{"formula": "monoclinic Al₃In₂As₄Sb", "sg": "Cm", "xc": "DFT-PBEsol", "ΔEf [eV/atom]": -0.28}
{"formula": "tetragonal GaNiGe", "sg": "P4/nmm", "xc": "DFT-HSE06", "DOS near EF (about ±0.4 eV) [states/eV per atom]": 0.258}
{"formula": "tetragonal Ga₂AgMo", "sg": "P4/mmm", "xc": "DFT-PBEsol", "remark": "without LO-TO splitting", "highest Γ-point phonon frequency [cm-1]": 237}
{"formula": "orthorhombic MoBaO₄", "sg": "Cmcm", "xc": "DFT-r2SCAN", "ΔEf [eV/atom]": -2.71, "observed": "MoBaO4 (I41/a): formation enthalpy -373.8 kcal/mol, or -2.702 eV/atom (298 K)"}